First-principles data

Al(CH3)3 adsorbate on NiAl(100), Al-terminated by rev-vdW-DF2 (remark: some starts fell apart, so it may be short-lived) -> ZPE change on adsorption 0.04 eV, net Bader charge of the adsorbate -0.44 e, ΔΦ_ads at an area of 1.0 nm² per adsorbate -0.33 eV, highest harmonic wavenumber of the adsorbate 3011 1/cm
amorphous Ga-Zn oxide (Ga:Zn = 1:2), Zn atom (with a share of the trapped electrons; neighbours O at 1.89 and 1.99 Å; nearest metal Zn at 2.41 Å; 4.13 Å from the defect) at interstitial H (charge -1; as a hydroxyl; nearest metals Ga at 2.4 Å, Ga at 2.6 Å, Zn at 2.6 Å, Zn at 2.8 Å and Zn at 3.0 Å) by r²SCAN (remark: such values missed their lab check; a learned potential made the glass; metals trap two of the electrons, and in HSE06 such forms are almost never as stable as charge +1) -> nuclear quadrupole coupling constant C_Q of ⁶⁷Zn 47.6 MHz, asymmetry parameter of the nuclear quadrupole interaction 0.41
an O vacancy in amorphous In-Ti oxide (In:Ti = 5:1), mean over sites by DD-PBE0 (remark: a learned potential made the glass; not checked against measurements; single trapped electrons weren't searched, and may be lower in hybrids; leaves out sites that trap nothing, so probably too deep for the whole film; some of its traps are shallow in r2SCAN, and may ionise in a larger cell) -> E_c − ε(2+/0) -0.12 eV, E_c − E(+2/0), both charge states taken after any downhill hop -0.22 eV, thermodynamic +2/0 transition level measured down from the CBM, both charges on a single site 0.33 eV
trigonal LiNbO3, interstitial Ag atom (Ag_i) by G0W0 from r2SCAN + r2SCAN relaxation energies (remark: a lower state may be missing; less sure for a partly filled d or f shell; a charge may not be stable; the host's gap is unsure; the guest may have taken a host atom's site; not converged with the cell's size; not checked against measurements) -> ε(2+/+) − E_v 1.87 eV
a-InGaZnO (In:Ga:Zn = 1:4:1), O atom (of a hydroxyl; neighbours Zn at 1.90 Å (which has 4 O), Zn at 1.95 Å (4 O), Ga at 2.26 Å (5 O); H at 1.005 Å; 1.01 Å from the defect) at interstitial H (charge +1; as a hydroxyl; nearest metals Ga at 2.3 Å, Zn at 2.4 Å, Zn at 2.4 Å, Ga at 2.7 Å and Ga at 3.0 Å) by r2SCAN with half a core hole (remark: such values missed their lab check; a learned potential made the glass) -> O K-edge absorption onset shift relative to the same atom without the defect 1.46 eV, O K-edge absorption centroid shift relative to the same atom without the defect 1.04 eV
a single W adatom on Cu(111) under 3% of biaxial compression by r2SCAN+rVV10 (remark: this method missed its lab check on metal adatoms) -> E_ad, free-atom reference (negative for exothermic adsorption) -3.127 eV
Ni2Al3 in P-3m1, vacancy-mediated La diffusion, on the Ni sublattice, in a pair with one Ni vacancy by PBEsol on r2SCAN geometries (remark: the same calculation in r2SCAN missed its lab check; an upper bound) -> activation energy for diffusion with a frozen-in vacancy concentration 1.96 eV
Si-I, S–Bi defect pair (S_Si–Bi_Si), charge 0, spin 1/2, about Cs symmetry, nucleus: Bi with 3 Si at 2.62 Å, part of the defect, 3.82 Å from the atom with the most spin by HSE06 (remark: probably depends on the cell's size) -> ∫(ρ↑ − ρ↓) dV over the atom's Voronoi cell 0.008 electrons, l = 0 projected spin population in the atom's PAW sphere 0.004 electrons, net p-electron spin within the atom's projector augmented-wave sphere -0.002 electrons, d-projected spin magnetization within the atom's PAW sphere 0.001 electrons
reconstructed F-terminated a-Al2O3 surface, one impact of a neutral 35 eV Ar atom, vertical incidence, aimed 0.1 Å from the highest Al, line passing 0.84 Å from an F at z = +1.3 Å and 0.10 Å from an Al at z = 0 (z up from the top), slab 0 K by r2SCAN molecular dynamics (remark: one trajectory, not a mean; a learned potential made the glass) -> end-of-run kinetic energy of the non-escaping atoms at t = 282 fs 10.21 eV, potential energy change at the end of the simulation (282 fs) 12.86 eV, energy lost to the surrounding solid (modeled as damping) by the end of the simulation at 282 fs 10.76 eV
the transition state of the gas-phase oxidative addition MoCp2 + GeH4 → MoH(GeH3)Cp2, singlet path by ωB97X-D3(BJ) (remark: spin-contaminated) -> length of the breaking Ge–H bond 1.55 angstrom, Mayer bond order of the breaking Ge–H bond 0.85, length of the developing molybdenum–germanium bond 3.58 angstrom, Mayer bond order of the forming Mo-Ge bond 0.12, length of the developing molybdenum–hydrogen bond 2.40 angstrom, Mayer bond order of the forming Mo-H bond 0.10
CH3Cl(a) → CH3(a) + Cl(a) on RuAl(110)-Al/Ru by r2SCAN+rVV10//rev-vdW-DF2 (remark: not checked against measurements; the slab's lower magnetic state isn't used) -> ΔE of reaction with adsorbates at infinite separation -1.52 eV
perovskite KTaO3:Nb (4 Nb_Ta per 8 f.u.), single quasirandom atomic arrangement, relaxed to σ_ij = 0 by PBEsol (remark: not checked against measurements) -> excess energy over a mechanical mixture of 0.5 perovskite KTaO3 and 0.5 perovskite KNbO3 7.0 meV per formula unit
zinc-blende GaAs, Ga–Ga defect pair (Ga_As–Ga_As), charge +1, spin 1/2, about Cs symmetry, nucleus: As with 4 Ga at 2.44 to 2.47 Å, 4.18 Å from the atom with the most spin, mean of 2 alike by PBEsol on HSE06 geometries (remark: the ground state is unsure) -> C_Q(⁷⁵As) 11.8 MHz, ∫(ρ↑ − ρ↓) dV over the atom's Voronoi cell 0.046 electrons
TaAl3 in I4/mmm, D0₂₂ structure, compressive loading in the [001] direction, remaining stresses relaxed by r²SCAN -> lateral strain normal to both the load axis and [100] at 12% axial compression 3.5 %, lateral strain normal to both the load axis and [100] at 14% axial compression 4.7 %, lateral strain normal to both the load axis and [100] at 15% axial compression 5.4 %, lateral strain normal to both the load axis and [100] at 16% axial compression 6.2 %
amorphous In-Zn oxide (In:Zn = 1:2), Zn atom (neighbours O at 1.94, 1.94 and 1.98 Å; H at 1.81 Å; nearest metal Zn at 2.73 Å; 1.81 Å from the defect) at an O vacancy holding one H (charge +1; as H on metal; the missing O was bonded to 4 Zn; nearest metals Zn at 1.9 Å, Zn at 1.9 Å, Zn at 2.0 Å, Zn at 2.5 Å and Zn at 3.5 Å) by r2SCAN ΔSCF (remark: not checked against measurements; a learned potential made the glass; without the cell's charged background, about 0.2 eV higher per unit of positive charge) -> Zn 2p binding energy relative to the average for zinc in the defect-free film 0.47 eV
interstitial O in a non-crystalline In-Ga-Zn mixed oxide (In:Ga:Zn = 4:1:1 by moles of metal), at a site where it rests at charge 0 as a peroxide ion, with O bonded to In at 2.32 Å, In at 2.35 Å, Zn at 2.49 Å, and O bonded to In at 2.24 Å, In at 2.27 Å, In at 2.62 Å, Fermi level at the conduction band minimum, against ½O2 by r²SCAN (remark: a learned potential made the glass; not checked against measurements, and a related check on crystals missed; one site in one model; includes a lasting rearrangement of the glass) -> energy of formation for charge state -2 -0.58 eV
regular arsenic-arsenic bond near the interface of Al2O3 with the arsenic-terminated (001) face of GaAs, 1.5 Å into the GaAs from interface 2, the lower As-terminated (001) face of GaAs against Al2O3, total charge 0, reaction: As-As + H2O → As-OH + H-As by r²SCAN (remark: one path at one site in one model; may include a change elsewhere in the stack; more than one step, with one saddle converged; not checked against measurements) -> E_a,fwd 2.60 eV, back-reaction barrier, E_b,rev 1.45 eV
lone O ad-atom on Re(0001) by PBEsol (remark: not checked against measurements) -> E_ad, free-atom reference (negative for exothermic adsorption) -7.231 eV
cation-codoped polar orthorhombic ZrO2 containing Si (3.12% of cation sites) and Sn (3.12% of cation sites), zero pressure, one Zr30SiSnO64 SQS by r²SCAN (remark: not checked against measurements) -> unit-cell dimension a 5.315 angstrom, lattice constant b 5.059 angstrom, c-axis length 5.085 angstrom
5-atom Sn nanocluster on W(110) with O occupying threefold hollows in a (2×1) superstructure at 50% of a monolayer, lowest-energy 3D or upright configuration by r2SCAN+rVV10 -> smallest Sn-Sn separation within the cluster 2.84 angstrom, nearest-neighbor distance to a surface O atom 2.19 angstrom, sum of the Bader charges of the cluster atoms 0.88 e, μ_spin(cluster), Hirshfeld 0.0 μ_B, cluster/support interaction energy with the isolated cluster kept at its adsorbed geometry (positive for attraction) 5.98 eV
B on Si's site near the interface of SiO2 on Si(001) (model 3), 7.7 Å on the silicon side of interface no. 1 by HISS (remark: one site in one model; shallow levels aren't counted) -> charge state of lowest formation energy over the whole Si band gap -1 e
amorphous Si2N2O, reaction Si-O + H2S → Si-SH + H-O of one molecule with one Si-O bond, at one 1.64 Å bond picked as typical, with the attacked Si bonded to 1 O and 3 N, and the leaving O to 2 Si at an angle of 114° to the bond by transition-state theory on r2SCAN+rVV10 (remark: not checked against measurements; a learned potential made the glass; other bonds change too; the highest of 2 saddles; includes the molecule's move from another atom, where it may react more easily; the attacked bond doesn't fully break; no tunnelling or back reaction) -> lg A at 25 °C (prefactor A in s⁻¹, incl. ZPVE contribution) 14.6, intrinsic rate constant at 400 °C with the molecule in place at the bond (log10 of the value in s⁻¹) -1.3, lg A at 400 °C (prefactor A in s⁻¹, incl. ZPVE contribution) 14.0, intrinsic rate constant at 900 °C with the molecule in place at the bond (log10 of the value in s⁻¹) 5.1, lg A at 900 °C (prefactor A in s⁻¹, incl. ZPVE contribution) 13.8
rearranged bare monoclinic ZrO2(001) after replacement of 0.9 O/nm² with 2 F each, 1.07 nm² supercell by RPBE//r2SCAN+rVV10 (remark: a rebuilt layer, which a real surface needn't reach) -> vacuum level shift relative to the unmodified surface, referenced to the electrostatic potential deep in the slab -0.06 eV
NbC in Fm-3m, dissolved Re, rich limits set by the pure elements or spontaneous vacancies, ignoring other compounds by optB86b-vdW on r2SCAN geometries (remark: not checked against measurements; this route is in doubt) -> equilibrium activation energy for diffusion by the interstitial mechanism, relative to its most stable site (Nb-rich limit) 8.50 eV, equilibrium activation energy for diffusion by the interstitial mechanism, relative to its most stable site (C-rich limit) 8.62 eV
hydroxylated (001) surface of anatase TiO2, bearing 4.7 terminal OH groups per square nanometre, reaction O-H* + SiH(NMe2)3 → O-SiH(NMe2)2* + HNMe2 (first ligand exchange), 1.28 nm² supercell by RPBE//r2SCAN+rVV10 (remark: r2SCAN+rVV10 missed its lab check on barriers; a barrierless path may exist; a higher saddle may lie on the way; a lower path may exist; the saddle covers only a later part of the step; the saddle covers only part of the step) -> reverse barrier from the adsorbed products 0.52 eV
Al2O3 on (0001) Al0.25Ga0.75N, Ga atom (bonded to 4 N at 1.94 to 1.96 Å; 1.9 Å from the defect's centre; 1.6 Å into the Al0.25Ga0.75N from the interface at the N face (000-1) of Al0.25Ga0.75N) at an N dangling bond (backed by three Ga) (charge 0; spin moment 1 μB; 1.2 Å into the Al0.25Ga0.75N from the interface at the N face (000-1) of Al0.25Ga0.75N) in a stack by HSE06 ΔSCF (remark: atoms' shifts narrowly missed their lab check; one small model of the interface; the glass has partly ordered; the mean of any spin-split line) -> Ga 2p binding energy shift with respect to the same atom without the defect -0.04 eV
a-In-Ga-O (cation ratio In:Ga = 3:1), In atom (bonded to 5 O at 2.09 to 2.22 Å) (the lower in coupling of 2 such), undefected host, quenched structure no. 6 by r²SCAN (remark: such values missed their lab check, which had only other elements; a learned potential made the glass) -> nuclear quadrupole interaction constant C_Q(¹¹⁵In) 152 MHz, asymmetry parameter of the nuclear quadrupole interaction 0.33
Ti vacancy in a stack of amorphous ZrO2 between TiN(001) electrodes with 5.2 more O per nm², interface 1, electrode-side interfacial plane, coordination 5 N + 1 O, 8.6×10^13 cm^-2 by r²SCAN (remark: one site in one model; includes another atom's leaving its site; includes a wider rearrangement of the stack; another form of the defect shifts it differently; only its sign was checked against measurements) -> change in n-type Schottky barrier height, ΔSBH_n (positive with rising EWF) 0.02 eV
amorphous In-Ga oxide (In:Ga = 1:2), O atom (of a hydroxyl; neighbours Ga at 1.85 Å (which has 4 O), In at 2.15 Å (6 O); H at 0.974 Å; 0.97 Å from the defect) at interstitial H (charge +1; as a hydroxyl; nearest metals Ga at 2.4 Å, In at 2.6 Å, In at 2.7 Å, In at 3.0 Å and Ga at 3.1 Å), 1 eV broadening, energy scale calibrated to ZnO's measured peak by LAK with a full core hole on r2SCAN geometries (remark: not checked against measurements; a learned potential made the glass) -> O K-edge absorption intensity at the top of peak 1 of 2 (as a cross section) 1.19 Mb, absolute height of the 2nd of 2 peaks in the oxygen K-edge absorption spectrum 1.28 Mb
metathesis reaction ZnCl2 + SiH(CH3)3 → ZnHCl + SiCl(CH3)3 in the gas phase by PBE0-D3(BJ)//ωB97X-D3(BJ) (remark: not checked against measurements) -> ΔH‡(298 K) relative to separated reactants on the singlet surface 66.6 kJ mol⁻¹
bare In0.5Ga0.5As(110), O atom (bonded to C) of intact adsorbed CO, coverage 0.69 per nm² by PBEsol ΔSCF on r2SCAN+rVV10 geometries (remark: not checked against measurements; the alloy is an ordered stand-in; less sure, as electrons probably drifted into a level that the hole pulls down) -> ΔBE(O 1s) vs. O bonded to C in CO(g) -3.81 eV
SiO2 on the (0001) and (000-1) surfaces of 4H-SiC, Si vacancy (charge -2; spin moment 2 μB; 3.8 Å into the 4H-SiC from the interface at the C face (000-1) of 4H-SiC; nearest its centre are C at 2.0 Å, C at 2.1 Å and C at 2.1 Å) in a stack by PBEsol on HSE06 geometries (remark: atoms' shifts narrowly missed their lab check; one small model of the interface) -> defect-induced initial-state C 1s core-level shift for one atom 2.0 Å from the defect center -1.80 eV, change in C 1s binding energy on introducing the defect (initial-state model, single atom, lower in value of 2 kinds of site 2.1 Å from the defect centre) -1.94 eV, defect-induced initial-state C 1s binding-energy shift averaged over 2 atoms 2.1 Å from the defect center (higher-valued of 2 site types at that distance) -0.91 eV, average initial-state Si 2p BE shift due to the defect for 3 atoms 3.0 Å from its center -1.06 eV, defect-induced initial-state Si 2p core-level shift averaged over 2 atoms at 3.1 Å from the defect centre, 3rd highest of the 3 groups at that distance -1.08 eV, initial-state Si 2p CLS due to the defect, average of 5 atoms at r = 3.1 Å from the defect center, the 2nd highest of 3 sets at that distance -0.95 eV